Fe$_2$SeTe (space group P$\bar{6}$m2, #187)
functional: GGA-PBEsol
energy of formation: 0.0 eV/atom

In$_5$AlSb$_6$ (space group Pm, #6)
functional: LDA
energy of formation: -0.1 eV/atom

Hf$_2$GaSi (space group Pmn2$_1$, #31)
functional: r²SCAN
remark: doubtful: it includes the strain energy of another functional's geometry
energy of formation: -0.7 eV/atom

In3PAsSb (space group Cm)
functional: vdW-DF
energy of formation: -0.2 eV/atom